m-HfO$_{2}$, Si–Si complex (Si$_{Hf}$–Si$_{Hf}$), in its lowest form at each charge
functional: HSE06
remark: it may have changed its form; not checked against measurements
(0/-2) charge transition level above the VBM at -2% biaxial strain in the (001) plane: 5.080 eV

sinoite (Si$_{2}$N$_{2}$O), P–B complex (P$_{Si}$–B$_{Si}$), in its lowest form at each charge
functional: HSE06
remark: the supercell may bias an open shell's anisotropy; its two charges lie on unlike sites or axes; it may have changed its form; not checked against measurements
(+1/0) charge transition level above the VBM at -2% biaxial strain in the (001) plane: 0.632 eV